DFT results

Y2CuAgC [P4/mmm] was studied in DFT (PBEsol), where its E_f equals -0.23 eV atom⁻¹. Within DFT (PBEsol), Ba2SbCl [R-3m, rhombohedral] is found to have an E_f of -1.63 eV atom⁻¹.